Calculated properties

Zr2Be2Pb (Cmmm) was studied in DFT (r2SCAN), where its incompressibility equals 106 GPa.

Ni2TiGe (Fm-3m) was studied in DFT (r2SCAN), where its G equals 32 GPa and its E-modulus equals 90 GPa.

Ni2PtCu (P4/mmm) was studied in DFT (r2SCAN), where its G equals 84 GPa and its E-modulus equals 223 GPa.

Within r2SCAN, from the Fermi surface, FeB-type TiSi (Pnma) is found to have an average plasma frequency of 2.47 eV.

Within DFT (r2SCAN), the (010) surface of ThGe2 (Cmmm) is found to have an adsorption energy of the undissociated H2O molecule with the r²SCAN meta-GGA of -0.87 eV.

Within RPBE, the (112) surface of ThNi2P2 (P4/nmm) is found to have a H adsorption energy (RPBE) of -0.322 eV, a ΔE_CO* (RPBE) of -1.05 eV and a H adsorption energy minus CO adsorption energy (RPBE) of 0.73 eV.

Sr7Mg16CdO24 (Fmm2) was studied in DFT (r2SCAN), where its G equals 69 GPa and its E-modulus equals 173 GPa.

Within r2SCAN+rVV10, BaInPb (P63/mmc) is found to have an incompressibility of 34 GPa.